DFT results

Formula & Method & Remark & Rate per path of hopping in the second easiest direction (25 °C) [s⁻¹] & Rate per path of hopping in the second easiest direction (100 °C) [s⁻¹] & Rate per path of hopping in the second easiest direction (250 °C) [s⁻¹] & Rate per path of hopping in the second easiest direction (400 °C) [s⁻¹] \\
\hline
Co_1 on Rh(110) & transition-state theory on RPBE with PBEsol's prefactor & the same calculation in r2SCAN+rVV10 missed its lab check on barriers & 3.6e-08 & 0.00034 & 12 & 3800 \\